Computed values

Crystal & Space group & Case & Method & Remark & Result \\
\hline
Si$_{3}$N$_{4}$ (amorphous, surface NH$_{2}$: 4.3 nm⁻², surface NH: 4.3 nm⁻²) & - & etch step (*N)2SiF2 + H2O(g) → (*N)SiF2(OH) + *NH (H2O breaking the Si-N back bond; once the site has reacted with 1 HF), Si site, starting coordination 2 F (1.59, 1.60 Å) + 2 N (1.72, 1.73 Å), rupture of the 1.72 Å bond, lateral cell area 1.16 nm² & r2SCAN+rVV10 & one patch of a glass that a learned potential made; one site of one small amorphous model; the surface is metastable, as it has a lower form & E$_{HOMO}$ − E$_{vac}$ of the slab before reaction -5.00 eV; position of the slab's lowest empty level prior to reaction, with the vacuum level set to zero -1.09 eV \\
low-density amorphous structure of InGaZnO$_{4}$ at 4.75 grams per cubic centimetre & - & In atom (bonded to 5 O; to 6 O without the defect; 2.73 Å from the defect) at an O vacancy (charge +2; the missing O was bonded to 2 In and 1 Ga; nearest metals Ga at 1.7 Å, In at 2.5 Å, In at 2.7 Å, Zn at 3.1 Å and In at 3.4 Å) & r2SCAN meta-GGA & such values missed their lab check, which had only other elements; a learned potential made the glass & indium-115 quadrupolar coupling C_Q 294 MHz; η (EFG) 0.72 \\
breakdown of CHCCHCHCHC already adsorbed on copper (111) into CCHCHCHC* and CH* & - & - & harmonic transition-state theory on r2SCAN+rVV10//rev-vdW-DF2 & the same calculation in rev-vdW-DF2 missed its lab check on barriers & log₁₀ of the forward rate constant k$_{f}$ (s⁻¹) at 200 °C -6.1; log₁₀ of the forward rate constant k$_{f}$ (s⁻¹) at 300 °C -2.8; log₁₀ of the forward rate constant k$_{f}$ (s⁻¹) at 400 °C -0.4; base-10 logarithm of the per-site reverse rate constant in s⁻¹ at 300 °C and unit coverages 7.8 \\
aqueous [Co(N2H4)(H2O)5]²⁺ & - & octahedral, quartet, ligand bound by 1 amine N; ligand, in any protonation state: hydrazine & B3LYP-D4/C-PCM with no outer waters & - & bond distance between the cobalt centre and the ligand's amine N atom 2.148 Å; shortest cobalt–water bond length 2.125 Å; maximum Co–O(water) bond length 2.142 Å \\
gas-phase reaction SiF2(OH)2 → SiF(OH)2 + F & - & - & a collision-limit estimate on ωB97M(2)//PBE0-D3(BJ) & not checked against measurements & maximum possible log10 k∞ at 200 °C, k∞ in s⁻¹ -57.4; maximum possible log10 k∞ at 300 °C, k∞ in s⁻¹ -44.4; maximum possible log10 k∞ at 400 °C, k∞ in s⁻¹ -35.2 \\
fluorinated monoclinic HfO$_{2}$(001) with 7.6 bridging F/nm², after adsorption of 1.9 HF/nm² & - & in-plane supercell area: 1.05 nm2 & r2SCAN+rVV10 & the starting surface has a lower form & initial mean Bader charge of surface Hf later bonded to 1 added F 2.72 e; mean atoms-in-molecules (AIM) Bader charge after the modification for surface Hf having 1 added F in its coordination shell 2.82 e; avg. length of intact Hf–F/Hf–O back bonds, before modification, surface Hf binding 1 added F 2.071 Å; mean bond length of the unbroken Hf–F and Hf–O backbonds after surface modification (surface Hf bound to 1 of the added F atoms) 2.151 Å \\
cubic indium(III) oxide & - & Mg–vacancy defect pair (Mg$_\text{In}$–Va$_\text{O}$), +1 charge state, on the indium site with 6 oxygen neighbors between 2.13 and 2.23 Å & r2SCAN meta-GGA & such values missed their lab check & O 1s initial-state CLS (binding-energy scale, perfect-crystal reference) of one atom at a distance of 3.6 Å from the defect centre 0.79 eV; O 1s initial-state CLS (binding-energy scale, perfect-crystal reference) of one atom at a distance of 3.7 Å from the defect centre 0.50 eV; O 1s initial-state CLS (binding-energy scale, perfect-crystal reference) of one atom at a distance of 3.8 Å from the defect centre 0.89 eV; O 1s initial-state CLS (binding-energy scale, perfect-crystal reference) of one atom at a distance of 5.2 Å from the defect centre 0.55 eV \\
Ru & P63/mmc & free-standing 1.51 nm diameter [2-1-10] nanowire, 36 atoms per repeat, 300 K, current along the wire & PBEsol on rescaled r2SCAN geometries & not checked against measurements; functionals differ widely on its moments; its moments gain little, and may vanish with more k-points; the k-mesh may miscount a channel & ballistic electrical conductance for a chemical potential shift of -0.2 eV 33.9 G₀; ballistic electrical conductance for a chemical potential shift of -0.1 eV 35.3 G₀; ballistic electrical conductance for a chemical potential shift of +0.1 eV 30.5 G₀; ballistic electrical conductance for a chemical potential shift of +0.2 eV 27.8 G₀ \\